Calculated properties

WC predicts that MnFeCo4Ni2 (P3m1) has a calculated E_g of 0.0 eV. MACE-MPA-0 (machine-learned potential) gives ordered Na1.5Li0.5O (Pn-3m) an atomic volume of 13 Å^3/atom. MS2 gives a 2D sheet of CrPSe4 a largest on-site spin moment of 2.651 Bohr magnetons. LAK predicts that MgCoF4 (Cmmm) (remark: doubtful: it includes the strain energy of another functional's geometry) has a formation energy of -3.2 eV/atom.